crystal, symmetry, functional, result
MoPd6Ag, "P4/mmm, No. 123", r2SCAN meta-GGA, zz component of the Mo electric-field-gradient tensor in its principal axis system 1.24 ×10²¹ V/m²; electric field gradient asymmetry η at the molybdenum nucleus 0.00; absolute value of the nuclear quadrupole coupling constant of molybdenum 0.662 MHz; highest nuclear quadrupole resonance frequency of molybdenum 0.199 MHz; zz component of the Ag electric-field-gradient tensor in its principal axis system 2.47 ×10²¹ V/m²; electric field gradient asymmetry η at the silver nucleus 0.00
Ta2Cr3Ge, P63/mmc, r2SCAN meta-GGA, number of 5d electrons per tantalum atom in filled states 4.0; centroid of the occupied Ta 5d PDOS (E_F = 0) -2.38 eV; number of 3d electrons per chromium atom in filled states 5.2; centroid of the occupied Cr 3d PDOS (E_F = 0) -2.10 eV; number of 4s electrons per germanium atom in filled states 1.2; centroid of the occupied Ge 4s PDOS (E_F = 0) -10.07 eV